DFT results

| Formula | Space group | Case | Theory | Remark | Surface energy σ [J/m2] |
|---|---|---|---|---|---|
| InGaTeO6 | P42nm | (110) surface | DFT (r2SCAN) | - | 1.20 |
| YBeB | P-6m2 | (11-21) face | DFT (r2SCAN) | - | 1.68 |
| Zn2SnSiAs4 | I-42m | (114) face | r2SCAN+rVV10 | may be polar | 0.91 |
| RbKPdP2 | Cmcm | (100) face | r2SCAN+rVV10 | - | 0.54 |
| MoB2O6 | C2 | (110) face | DFT (r2SCAN) | may be polar | 1.02 |
| Ti4VC5 | I4/m | (310) surface | DFT (r2SCAN) | - | 1.62 |
| Dy2RhCu | Fm-3m | (211) surface | DFT (r2SCAN) | - | 1.32 |
| IrBO3 | P63/m | (11-22) surface | DFT (r2SCAN) | - | 1.50 |
| Sc2MgIr2Sb2 | R-3m | (0001) face | DFT (r2SCAN) | - | 0.85 |
| LiPd2Ga | P4/mmm | (112) face | DFT (r2SCAN) | - | 1.35 |
| Sr4Ag2HgCd3V6O24 | C2/c | (011) face | DFT (r2SCAN) | may be polar | 0.87 |
| Ta7Mo2Ga3 | P4_2/mmc | (102) face | DFT (r2SCAN) | - | 2.42 |
| Hf2Nb9Tc | Pmm2 | (011) face | DFT (r2SCAN) | - | 2.30 |
| FeMo3S4 | P-1 | (010) face | DFT (r2SCAN) | - | 0.40 |
| VO2F | Cc | (110) surface | DFT (r2SCAN) | may be polar | 0.32 |
| Y2O2Te | I4/mmm | (105) face | DFT (r2SCAN) | - | 0.83 |
| Sc2ZrNb2Sn2H8 | P4/mmm | (001) face | DFT (r2SCAN) | - | 0.89 |
| Sr3LaO4 | Pm-3m | (100) face | DFT (PBEsol) | - | 0.68 |
| orthorhombic SiS2 | - | (100) face | r2SCAN+rVV10 | - | 0.13 |
| CsTlBr3 | Fm-3m | (100) face | r2SCAN+rVV10 | - | 0.20 |
| Li2InAl | Pmma | (011) face | DFT (r2SCAN) | - | 0.61 |
| Mg4ZrN4 | P-1 | (111) face | DFT (r2SCAN) | - | 1.42 |
| LaBi2Te4I | P3m1 | (0001) face | r2SCAN+rVV10 | - | 0.15 |
| InAlP2 | I-42d | (211) surface | r2SCAN+rVV10 | - | 1.20 |
| TiBi4 | P4/mcc | (110) face | r2SCAN+rVV10 | - | 0.43 |
| ErWB4 | Cmmm | (110) face | DFT (r2SCAN) | - | 2.83 |
| TiNb3Te3I5 | R3m | (02-21) surface | r2SCAN+rVV10 | may be polar | 0.43 |
| ZnBe2V2O8 | P-3 | (01-11) face | DFT (r2SCAN) | - | 0.50 |
| CaMg8Ag4 | I4/mmm | (110) face | DFT (r2SCAN) | - | 0.93 |
| MgZn4S5 | I-4 | (312) face | r2SCAN+rVV10 | - | 0.70 |
| RbSc2F7 | Cmmm | (130) surface | DFT (r2SCAN) | - | 0.45 |
| BaAg9 | C2/m | (201) face | DFT (PBEsol) | - | 0.62 |